| Compound | Case | Method | Remark | Result |
|---|---|---|---|---|
| CH3C(C)C(C)CH2* dissociation to CH2C(C)C(C)CH2* + H* on O/Ru(0001) with 3.9 O atoms/nm² | periodic surface cell of 1.02 square nanometres | harmonic transition-state theory on rev-vdW-DF2 | this method missed its lab check on clean surfaces' barriers; the layer rearranges into a higher form than its reference, and a lower one may exist | log₁₀ of the forward rate constant kf (s⁻¹) at 200 °C 3.3; log₁₀ of the forward rate constant kf (s⁻¹) at 300 °C 4.9; log₁₀ of the forward rate constant kf (s⁻¹) at 400 °C 6.1; 300 °C reverse rate constant per site at unit coverages, log10(k/s⁻¹) 6.7 |
| scission of surface-bound CCHC(O)CHCC into surface-bound CCCHCO and CHC on Mo(110) | - | harmonic transition-state theory on r2SCAN+rVV10//rev-vdW-DF2 | the same calculation in rev-vdW-DF2 missed its lab check on barriers | log₁₀ of the forward rate constant kf (s⁻¹) at 200 °C 2.1; log₁₀ of the forward rate constant kf (s⁻¹) at 300 °C 4.1; log₁₀ of the forward rate constant kf (s⁻¹) at 400 °C 5.5; 300 °C reverse rate constant per site at unit coverages, log10(k/s⁻¹) -1.1 |
| decomposition of CHNH* into HCN* and H* over the Mo/Si-terminated (110) facet of MoSi2 in its tetragonal phase | - | harmonic transition-state theory on RPBE//rev-vdW-DF2 | - | log₁₀ of the forward rate constant kf (s⁻¹) at 200 °C 1.1; log₁₀ of the forward rate constant kf (s⁻¹) at 300 °C 3.3; log₁₀ of the forward rate constant kf (s⁻¹) at 400 °C 4.8; 300 °C reverse rate constant per site at unit coverages, log10(k/s⁻¹) 4.2 |
| the reaction Ir(hfac)* + O* → Ir(CF3C(O)CC(CF3)O)* + OH* on Ir(111) | hfac: hexafluoroacetylacetonate | harmonic transition-state theory on RPBE//rev-vdW-DF2 | the barrier may be too low, as DFT didn't follow the whole path | log10 of the forward rate constant in site⁻¹ s⁻¹ at 200 °C and unit coverages -17.3; log10 of the forward rate constant in site⁻¹ s⁻¹ at 300 °C and unit coverages -12.1; log10 of the forward rate constant in site⁻¹ s⁻¹ at 400 °C and unit coverages -8.4; 300 °C reverse rate constant per site at unit coverages, log10(k/s⁻¹) 2.0 |
| elementary step CCHC* + * → CHC* + C* on Rh(211) | - | harmonic transition-state theory on RPBE//rev-vdW-DF2 | - | log₁₀ of the forward rate constant kf (s⁻¹) at 200 °C 1.3; log₁₀ of the forward rate constant kf (s⁻¹) at 300 °C 3.4; log₁₀ of the forward rate constant kf (s⁻¹) at 400 °C 4.9; 300 °C reverse rate constant per site at unit coverages, log10(k/s⁻¹) -4.3 |
| the reaction Ti(NH3)I2* → TiI2* + NH3* on N/Ti-terminated TiN(100) | - | harmonic transition-state theory on r2SCAN+rVV10//rev-vdW-DF2 | the same calculation in rev-vdW-DF2 missed its lab check on barriers | log₁₀ of the forward rate constant kf (s⁻¹) at 200 °C 11.7; log₁₀ of the forward rate constant kf (s⁻¹) at 300 °C 11.8; log₁₀ of the forward rate constant kf (s⁻¹) at 400 °C 11.9; 300 °C reverse rate constant per site at unit coverages, log10(k/s⁻¹) 12.7 |
| reaction of adsorbed Al(CH3)2ClF with adsorbed TiF3 to give adsorbed Ti(CH3)F3 and adsorbed Al(CH3)ClF on Al-terminated γ-TiAl(110) | - | harmonic transition-state theory on rev-vdW-DF2 | this method missed its lab check on barriers; the saddle is only one stage's, and another may be higher; the barrier may be too low, as DFT didn't follow the whole path; DFT didn't follow the whole path | log10 of the forward rate constant in site⁻¹ s⁻¹ at 200 °C and unit coverages 5.5; log10 of the forward rate constant in site⁻¹ s⁻¹ at 300 °C and unit coverages 6.6; log10 of the forward rate constant in site⁻¹ s⁻¹ at 400 °C and unit coverages 7.3; 300 °C reverse rate constant per site at unit coverages, log10(k/s⁻¹) 1.9 |
| reaction ring-C6* → chain-C6* on Si-terminated IrSi(011) (axes b < a < c) | chain-C6: a chain of bare carbon atoms, ring-C6: a ring of bare carbon atoms | harmonic transition-state theory on optB88-vdW//rev-vdW-DF2 | the same calculation in rev-vdW-DF2 missed its lab check on barriers | log₁₀ of the forward rate constant kf (s⁻¹) at 200 °C 5.3; log₁₀ of the forward rate constant kf (s⁻¹) at 300 °C 6.8; log₁₀ of the forward rate constant kf (s⁻¹) at 400 °C 7.8; log10 of the reverse rate constant in s⁻¹ at 300 °C 1.7 |
| cyclo[CCHCHCHCH]_ads → cyclo[CCCHCHCH]_ads + H_ads at the Al/Ir-terminated IrAl(110) surface | - | harmonic transition-state theory on optB88-vdW//rev-vdW-DF2 | the same calculation in rev-vdW-DF2 missed its lab check on barriers | log₁₀ of the forward rate constant kf (s⁻¹) at 200 °C 8.9; log₁₀ of the forward rate constant kf (s⁻¹) at 300 °C 9.7; log₁₀ of the forward rate constant kf (s⁻¹) at 400 °C 10.2; 300 °C reverse rate constant per site at unit coverages, log10(k/s⁻¹) 5.0 |
| reaction NH* → H* + N* on Si/Ti-terminated C54-TiSi2(131) (axes a < b < c) | - | harmonic transition-state theory on RPBE//rev-vdW-DF2 | - | log₁₀ of the forward rate constant kf (s⁻¹) at 200 °C -3.5; log₁₀ of the forward rate constant kf (s⁻¹) at 300 °C -0.6; log₁₀ of the forward rate constant kf (s⁻¹) at 400 °C 1.5; 300 °C reverse rate constant per site at unit coverages, log10(k/s⁻¹) 1.2 |
| SiF2I2(ads) → SiF2I(ads) + I(ads) on NiSi(111) with mixed Ni/Si termination | - | harmonic transition-state theory on r2SCAN+rVV10//rev-vdW-DF2 | the same calculation in rev-vdW-DF2 missed its lab check on barriers | log₁₀ of the forward rate constant kf (s⁻¹) at 200 °C 9.8; log₁₀ of the forward rate constant kf (s⁻¹) at 300 °C 10.4; log₁₀ of the forward rate constant kf (s⁻¹) at 400 °C 10.8; 300 °C reverse rate constant per site at unit coverages, log10(k/s⁻¹) -6.0; log10 of the reactive sticking coefficient at 300 °C -1.6 |
| loss of one O atom from adsorbed CH3C(O)CHC(CH2)O to the surface, forming CH3CCHC(CH2)O* and O*, on Si-terminated NiSi2(111) | - | harmonic transition-state theory on RPBE//rev-vdW-DF2 | - | log₁₀ of the forward rate constant kf (s⁻¹) at 200 °C -1.2; log₁₀ of the forward rate constant kf (s⁻¹) at 300 °C 1.1; log₁₀ of the forward rate constant kf (s⁻¹) at 400 °C 2.7; 300 °C reverse rate constant per site at unit coverages, log10(k/s⁻¹) 1.6 |